Computed values

The point defect H_i in zirconium disilicide (ZrSi2) (No. 63) (other low-energy H position, 1 Si + 2 Zr coordination, distance to nearest ideal Si site 1.47 Å) was studied in r2SCAN, where its shortest H-Si interatomic distance equals 1.62 angstrom and its shortest H-Zr interatomic distance equals 2.03 angstrom.